Compound, Space group, System, Theory, Result
orthorhombic Sn4Ag4Ho3 (121), Immm, -, "BEEF-vdW, on RPBE's structures", "ΔE_ads of O* (DFT, BEEF-vdW) -1.65 eV; E_ads of OOH (BEEF-vdW) 1.80 eV; BEEF-vdW adsorption energy difference E_ads(O) − E_ads(OOH) -3.45 eV"
monoclinic Zr5HfC4, C2/m, hydrogen interstitial defect (H_i), r2SCAN, single-atom hydrogen binding energy in the host 0.85 eV; lattice volume expansion due to a single hydrogen interstitial -0.6 Å3; change in total magnetization of the cell upon insertion of one H atom 0.00 μ_B
SrNi2As2, I4/mmm, -, r2SCAN+rVV10, average volume per atom 17.8 Å³ per atom
trigonal Ca2SrO3 (10-12), P-3m1, -, r2SCAN, electron affinity (semilocal DFT) 0.21 eV